Simulation summary

amorphous InGaZnO4, O atom (bonded to 2 In and 1 Ga at 1.86 to 2.14 Å), sample 8, generated by quenching, no defect introduced | HSE06 on r2SCAN geometries (remark: such values missed their lab check; a learned potential made the glass) | C_Q(¹⁷O) 4.55 MHz